Simulation summary

La2ZnPdO6 (P2_1/c, monoclinic), oxygen self-interstitial by r2SCAN with HSE06 band edges (remark: further charges may be stable) → spectral width of the emission at T = 300 K (h⁺ capture, initial q = -2) 0.63 eV